Computed values

| Compound | System | Functional | Remark | Infrared intensity (per cell, field normal to the surface) [km/mol] |
|---|---|---|---|---|
| Si(110) surface with all other sites capped by H | band of the Si-B stretch of BH2 bonded to Si (mixed with the motion of the slab's own bonds; one mode per cell) at the reacting site after the step BH3(g) → BH2* + H* (at two bonded surface atoms (bare Si and bare Si)), 1.3 nm² per periodic cell | r2SCAN+rVV10 | not checked against measurements; this method's intensities are noisy on Si and Ge, and weak ones by twofold or more; the product may have lower forms | 1.2 |